| Crystal | Symmetry | System | Method | Remark | Result |
|---|---|---|---|---|---|
| Si | - | Ni-Se pair (Ni$_{i}$–Se$_{Si}$), net magnetization 1 μB (q = +1), 0 μB (q = 0) | DD-r2SCAN | such barriers missed their lab check, and real ones can be far lower | Marcus activation energy for electron capture by the defect in charge state +1 0.69 eV |
| beta-Ga$_2$O$_3$ | C2/m, #12 | Zn-on-Ga substitution, at the Ga site with 4 O neighbors (average distance 1.84 Å), spin moment 2 μB in the +1 charge state and 1 μB in the 0 charge state, with the 0 charge state in a metastable structure | HISS | such barriers missed their lab check, and real ones can be far lower | Marcus activation energy for electron capture by the defect in charge state +1 1.38 eV |
| monoclinic ZrO2 | P21/c | interstitial C, net spin 0 μB at charge +4 and 1 μB at charge +3, in a metastable form at charge +4 | DD-r2SCAN | one charge is never the lowest (negative U); other motions may carry the capture; such barriers missed their lab check, and real ones can be far lower | Marcus activation energy for electron capture by the defect in charge state +4 0.08 eV |
| baddeleyite-type HfO$_2$ | - | vacancy-Si pair (V$_{O}$–Si$_{Hf}$), O site with Hf coordination number 3 and average bond distance 2.08 Å, supercell moment 0 μB for charge +2, 1 μB for charge +1 | hybrid DFT (HSE06) | one charge is never the lowest (negative U); such barriers missed their lab check, and real ones can be far lower | Marcus activation energy for electron capture by the defect in charge state +2 0.00 eV |
| beta-Si$_3$N$_4$ | - | Si-B pair (Si$_{N}$–B$_{Si}$), N site with Si coordination number 3 and average bond distance 1.73 Å, supercell moment 0 μB for charge +2, 1 μB for charge +1 | HISS | such barriers missed their lab check, and real ones can be far lower | Marcus activation energy for electron capture by the defect in charge state +2 1.46 eV; ΔE$_b$ for hole capture, q = +1 (classical, from potential energy curves along the configuration coordinate) 0.11 eV; Marcus activation energy for hole capture by the defect in charge state +1 0.03 eV |
| GaN | - | Zn-Be pair (Zn$_{Ga}$–Be$_{Ga}$), net magnetization 1 μB (q = +1), 0 μB (q = 0) | DD-r2SCAN | one charge is never the lowest (negative U); from an extrapolated curve; such barriers missed their lab check, and real ones can be far lower | Marcus activation energy for electron capture by the defect in charge state +1 0.64 eV; ΔE$_b$ for hole capture, q = 0 (classical, from potential energy curves along the configuration coordinate) 0.02 eV; Marcus activation energy for hole capture by the defect in charge state 0 0.02 eV |
| alpha-quartz SiO2 | P3221 | C on Si's site next to a vacancy of O, net spin 0 μB at charge -2 and 1 μB at charge -3, in a metastable form at charge -2 | hybrid DFT (HSE06) | it has rearranged away from the named sites; an unsure charge correction; other motions may carry the capture; one vibration describes it poorly; from an extrapolated curve; such barriers missed their lab check, and real ones can be far lower | Marcus activation energy for hole capture by the defect in charge state -3 1.34 eV |
| cubic Y$_2$O$_3$ | Ia$\bar{3}$, #206 | Sn-on-Y substitution, Y site with O coordination number 6 and average bond distance 2.28 Å, supercell moment 0 μB for charge -1, 1 μB for charge -2 | DFT (r2SCAN) | one charge is never the lowest (negative U); the host also self-traps holes; from an extrapolated curve; such barriers missed their lab check, and real ones can be far lower | Marcus activation energy for hole capture by the defect in charge state -2 2.34 eV |